First-principles data

Formula  Space group  Case  Method  Remark  γ_surf [J/m²]  observed
CoAgAl2  No. 123  (110) surface plane, 4.0 Å thick film  LDA  doubtful: it includes the strain energy of another functional's geometry  1.79  -
CaF2-type NiSi2  -  (311) surface plane, 8.1 Å thick film  vdW-DF2  doubtful: it includes the strain energy of another functional's geometry  0.74  -
ordered Mg0.5Zn0.5O  No. 123  (110) surface plane, 10.6 Å thick film  LDA  doubtful: it includes the strain energy of another functional's geometry  1.07  -
Ta2NbN3  No. 46  (010) surface plane, 4.5 Å thick film  GGA-PBE  doubtful: it includes the strain energy of another functional's geometry  3.29  -
wurtzite AlN  No. 186  (10-10) surface plane, 13.5 Å thick film  GGA-PBEsol  -  2.33  -
ZrO2  Pca21  (100) surface, 5.3 Å film  LDA  doubtful: it includes the strain energy of another functional's geometry  1.55  ZrO2 (monoclinic, P21/c): mean surface energy = 2.9 J/m² (surface enthalpy, hydrated surface, averaged over facets, calorimetry on nanoparticles)
BN  No. 216  (110) surface plane, 7.6 Å thick film  GGA-PBEsol  -  3.16  -
ordered Sc0.5In0.5N  No. 12  (010) surface plane, 4.9 Å thick film  GGA-PBEsol  doubtful: it includes the strain energy of another functional's geometry  2.48  -